At the HSE06 level, PdFeOTe (P4/nmm, tetragonal) (remark: doubtful: it relaxed to a cell whose proportions differ from the given one's by over 8%; without LO-TO splitting) shows a highest zone-center phonon frequency of 551 cm⁻¹. At the HISS level, MgIn2Se4 (I-42m) (-0.8% biaxial strain in the (110) plane) (remark: without LO-TO splitting) shows a highest zone-center phonon frequency of 291 cm⁻¹.